Crystal & Case & Functional & Remark & Result \\
\hline
interstitial chlorine near the interface between amorphous HfO$_{2}$ and the underlying amorphous InGaZn$_{4}$O$_{7}$ & 3.2 Å into the amorphous InGaZn4O7 from interface 2, bonded to 3 Hf + 1 In + 1 Zn at charge +3, bonded to 2 Zn at charge -1 & HSE06 & one site in one model; a metastable level; the glass itself may hold the carrier; not converged with the cell's size; this method missed its lab check & transition level above valence band of amorphous InGaZn4O7 (+1/0) 1.54 eV; transition level below conduction band of amorphous InGaZn4O7 (+1/0) 0.93 eV; transition level above valence band of amorphous HfO2 (+1/0) 1.57 eV; transition level below conduction band of amorphous HfO2 (+1/0) 3.99 eV \\
interstitial F near the interface of amorphous Al2O3 on amorphous InGaZn4O7 & 0.1 Å into the amorphous Al2O3 from interface 1, bonded to 1 Al + 1 Zn at charge +1, bonded to 2 Al at charge -1 & HSE06 & one site in one model; the glass itself may hold the carrier; includes a wider rearrangement of the stack; involves a charge at which the stack's own anions bond to each other; the defect moves or rebonds away from this site; not converged with the cell's size; this method missed its lab check & transition level above valence band of amorphous InGaZn4O7 (+1/-1) 0.77 eV; transition level below conduction band of amorphous InGaZn4O7 (+1/-1) 1.70 eV; transition level above valence band of amorphous Al2O3 (+1/-1) 0.63 eV; transition level below conduction band of amorphous Al2O3 (+1/-1) 4.81 eV \\